1. La2OSeF2 (R-3m, no. 166), p-type conduction: r²SCAN+SOC S (900 K, doping 1e+18 cm⁻³) 692 uV/K, S (900 K, doping 1e+19 cm⁻³) 494 uV/K, S (900 K, doping 1e+20 cm⁻³) 300 uV/K, S (900 K, doping 1e+21 cm⁻³) 136 uV/K